Simulation summary

LaAg4Sn (space group No. 216) was studied in r²SCAN, where its E_form equals -0.24 eV per atom.
Within r²SCAN, K2Li4LuScSb4 (space group No. 12) (remark: doubtful: it includes the strain energy of another functional's geometry) is found to have an E_form of -0.85 eV per atom.
VCo3Ni2 (space group No. 12) was studied in GGA-PBEsol (remark: doubtful), where its E_form equals -0.10 eV per atom.
Al3Ga2N3As2 (space group C2) was studied in LDA (remark: doubtful: it includes the strain energy of another functional's geometry), where its E_form equals -0.71 eV per atom.
In3Ga4AlAs8 (space group No. 6) was studied in r²SCAN, where its E_form equals -0.42 eV per atom.
Hf2ZrC2N (space group Cm) was studied in SevenNet-l3i5 (machine-learned potential), where its E_form equals -1.28 eV per atom.
ordered Ta0.625Nb0.375N (space group No. 38) was studied in GGA-PBEsol, where its E_form equals -1.28 eV per atom.
Within LDA, Mn4AlC2As (space group No. 187) (remark: doubtful: it includes the strain energy of another functional's geometry) is found to have an E_form of -0.17 eV per atom.
Cd2OSe (space group No. 122) was studied in r²SCAN, where its E_form equals -0.92 eV per atom.
Within SOGGA, Ni4Au3In2 (space group No. 12) is found to have an E_form of -0.09 eV per atom.
Within rev-vdW-DF2, TiMoS4 (space group P-6m2) is found to have an E_form of -1.17 eV per atom.
Within GGA-PBEsol, Cr2GaC (space group No. 166) is found to have an E_form of -0.15 eV per atom.
ScAl3Se4Te2 (space group No. 5) was studied in r²SCAN, where its E_form equals -0.92 eV per atom.
Within rVV10, Sn2S3Te (space group Pmc21) is found to have an E_form of -0.35 eV per atom.
Within PET-OMat-S (machine-learned potential), Mg4In3 (space group P63/m) is found to have an E_form of -0.06 eV per atom.
Ti2CuAlPt (space group No. 38) was studied in GGA-PBEsol, where its E_form equals -0.54 eV per atom.
Within r²SCAN, Pt2Cu5Ge (space group Pbam) is found to have an E_form of -0.19 eV per atom.
Fe5Ir7 (space group Cmmm) was studied in PET-OMat-S (machine-learned potential) (remark: not the ground state), where its E_form equals -0.03 eV per atom.
Within GAM, TiTaNbMn3 (space group No. 139) (remark: doubtful: it includes the strain energy of another functional's geometry) is found to have an E_form of 0.05 eV per atom.
Within LDA, Ba4AsSe2 (space group Cmcm) (remark: doubtful: it includes the strain energy of another functional's geometry) is found to have an E_form of -1.62 eV per atom.
Ni6Ga2N (space group No. 225) was studied in MACE-MPA-0 (machine-learned potential), where its E_form equals -0.26 eV per atom.
Nb3GaN (space group No. 63) was studied in r²SCAN, where its E_form equals -0.81 eV per atom.
Within GGA-PBEsol, CsNa2F3 (space group No. 71) is found to have an E_form of -2.67 eV per atom.
Fe10Ga5Sn (space group No. 71) was studied in GGA-PBEsol, where its E_form equals -0.07 eV per atom.
Ti2GeN (space group No. 194) was studied in WC (remark: doubtful: it includes the strain energy of another functional's geometry), where its E_form equals -1.33 eV per atom.
Nb4Ru (space group R-3m) was studied in MS-PBEl (remark: doubtful: it includes the strain energy of another functional's geometry), where its E_form equals -0.20 eV per atom.
ordered Mo0.75W0.25S2 (space group No. 44) was studied in MACE-MPA-0+D3(BJ) (machine-learned potential), where its E_form equals -0.98 eV per atom.
Within LDA, Sc2Ru3Al (space group No. 65) (remark: doubtful: it includes the strain energy of another functional's geometry) is found to have an E_form of -0.54 eV per atom.
Ba2ThAg2Se5 (space group No. 12) was studied in GGA-PBEsol, where its E_form equals -1.42 eV per atom.
Within r²SCAN, Rh2Sb (space group No. 62) is found to have an E_form of -0.37 eV per atom.
Within PET-MAD-S 1.6 (machine-learned potential), TiNbSi (space group No. 189) is found to have an E_form of -0.74 eV per atom.
Within GGA-PBEsol, ordered Ta0.2Nb0.8Ru (space group No. 83) is found to have an E_form of -0.22 eV per atom.